Computed values

With optPBE-vdW, we obtain for Sn substituting for Zn in Ag3Zn2Al6 in R-3m (1 in 8) (remark: doubtful: it includes the strain energy of another functional's geometry) a substitution energy of 0.61 eV.
With PBEsol, we obtain for a cadmium-for-indium substitution (Cd$_\text{In}$) (site 4 of 5) in In$_5$GaP$_2$Sb$_4$ in Pmm2, no. 25 (substituted fraction x = 1/10) (remark: doubtful: it includes the strain energy of another functional's geometry) a substitution energy of 0.38 eV.
Calculations on a phosphorus-for-carbon substitution (P$_\text{C}$) in PbCO$_2$Cl in C2/m, no. 12 (substituted fraction x = 1/8) with MACE-MPA-0 (machine-learned potential) (remark: doubtful: the cell's symmetry or starting geometry may have kept it from a lower structure) yield a substitution energy of -0.08 eV.
Calculations on Hg substituting for Zn in ZnAs2 in P43212 (1 in 16) with HSE06 yield a substitution energy of 0.80 eV.